DFT results

rutile germanium dioxide, V_Ge defect, charge q = 0, electron spin 1, symmetry ≈ Cs / HSE06 (remark: a lower, rearranged state exists; the state is in doubt; the ground state is unsure) / sum of Ge atomic spin populations: 0.02 electrons / sum of O atomic spin populations: 1.98 electrons
silicon, Ge_Si–Zn_Si center, charge q = 0, electron spin 1, symmetry ≈ Cs / r2SCAN on HSE06 geometries (remark: the ground state is unsure) / sum of Ge atomic spin populations: 0.22 electrons / sum of Si atomic spin populations: 1.57 electrons / sum of Zn atomic spin populations: 0.21 electrons